DFT results

CsI2 (space group C2/m), sheared by +4.5% between the [010] and [100] axes / DFT-PBEsol (remark: without LO-TO splitting) / top zone-centre optical mode: 160 1/cm
TaRuPtNi (space group Pmmm) / DFT-PBEsol (remark: without LO-TO splitting) / top zone-centre optical mode: 228 1/cm
Sc2AlN (space group P63/mmc) / DFT-HSE06 (remark: without LO-TO splitting) / top zone-centre optical mode: 469 1/cm
NaLiNb2S4 (space group P-3m1) / DFT-HSE06 (remark: without LO-TO splitting) / top zone-centre optical mode: 433 1/cm
YGaCO (space group R-3m), -4.5% axial strain along [1-100] at fixed cross-section / DFT-r2SCAN (remark: without LO-TO splitting) / top zone-centre optical mode: 694 1/cm
BrF3 (space group Cmc21) / PBEsol+D3 (remark: without LO-TO splitting) / top zone-centre optical mode: 597 1/cm
TiRu4 (space group I4/m) / DFT-PBEsol (remark: without LO-TO splitting) / top zone-centre optical mode: 246 1/cm
Ti2Ni2GeSi (space group R3m) / DFT-r2SCAN (remark: without LO-TO splitting) / top zone-centre optical mode: 349 1/cm
TlSe-type KInS2 (space group I4/mcm) / DFT-PBEsol (remark: without LO-TO splitting) / top zone-centre optical mode: 334 1/cm
RbReCl6 (space group R-3), +1% biaxial strain in the (10-10) plane / DFT-PBEsol (remark: without LO-TO splitting) / top zone-centre optical mode: 373 1/cm
NbCu3 (space group P4/nmm), on the lattice of NbAu3 / DFT-r2SCAN (remark: without LO-TO splitting) / top zone-centre optical mode: 167 1/cm
Cs2SrZn2S4 (space group C2/m) / DFT-r2SCAN (remark: without LO-TO splitting) / top zone-centre optical mode: 318 1/cm
C3S2 (space group Cmce), under 2 GPa / HSE06+D3 (remark: without LO-TO splitting) / top zone-centre optical mode: 2239 1/cm
Ga6BAs7 (space group R3m), fixed Al6BAs7 cell / DFT-r2SCAN (remark: without LO-TO splitting) / top zone-centre optical mode: 629 1/cm
ZnCu3 (space group Fm-3m) / MACE-MPA-0 (machine-learned potential) (remark: without LO-TO splitting) / top zone-centre optical mode: 210 1/cm
BiInTe2 (space group R-3m) / PET-OMAD-S (machine-learned potential) (remark: without LO-TO splitting) / top zone-centre optical mode: 108 1/cm
K3O4F (space group I4/mmm) / DFT-r2SCAN (remark: without LO-TO splitting) / top zone-centre optical mode: 1223 1/cm
CaLaIrCu (space group Amm2) / DFT-r2SCAN (remark: without LO-TO splitting) / top zone-centre optical mode: 184 1/cm
NbIrCo2 (space group P4/mmm), -0.8% (110) biaxial strain / PET-OMat-S (machine-learned potential) (remark: without LO-TO splitting) / top zone-centre optical mode: 235 1/cm
Ag2PbSnCl6 (space group R3) / DFT-HSE06 (remark: without LO-TO splitting) / top zone-centre optical mode: 235 1/cm
Li2CuAs (space group F-43m) / PET-OMat-S (machine-learned potential) (remark: without LO-TO splitting) / top zone-centre optical mode: 390 1/cm
B19 WIr (space group Pmma), -0.75% biaxial strain in the (100) plane / DFT-HSE06 (remark: without LO-TO splitting) / top zone-centre optical mode: 196 1/cm
Cs3SbS3 (space group R3m) / r2SCAN+D4 (remark: without LO-TO splitting) / top zone-centre optical mode: 338 1/cm
Ga4BiSb3 (space group I4mm) / HSE06+D3(BJ) (remark: without LO-TO splitting) / top zone-centre optical mode: 199 1/cm